DFT results

With r2SCAN+rVV10, we obtain for CsNb3O6 (P-62m) a V/N of 17.0 Å³ per atom.
Calculations on orthorhombic Sc2Te2Se (Immm) with r2SCAN yield a V/N of 28.1 Å³ per atom.
Calculations on monoclinic Pd30Zn4As (C2/m) with r2SCAN yield a V/N of 14.8 Å³ per atom.
With r2SCAN, we obtain for monoclinic CoOs3As8 (P2/m) a V/N of 16.7 Å³ per atom.
With HSE06, we obtain for rhombohedral Th2CN (R-3m) a V/N of 18.2 Å³ per atom.
With r2SCAN, we obtain for β-hafnium oxide phosphate a V/N of 13.1 Å³ per atom.
Calculations on tetragonal ZnTh2N2 (I4/mmm) with r2SCAN yield a V/N of 21.3 Å³ per atom.
With r2SCAN, we obtain for trigonal NiPd6Bi4Te4 (P3m1) a V/N of 22.6 Å³ per atom.
Calculations on hexagonal MgZr12TlC6Te4 (P-6) with r2SCAN yield a V/N of 18.3 Å³ per atom.
With r2SCAN, we obtain for rhombohedral Y2Ru3Ga (R-3m) a V/N of 17.9 Å³ per atom.
Calculations on monoclinic LiWIn26P26 (Cm) with r2SCAN yield a V/N of 25.5 Å³ per atom.
Calculations on orthorhombic InGaAs2 (Pmn21) with r2SCAN+rVV10 yield a V/N of 25.2 Å³ per atom.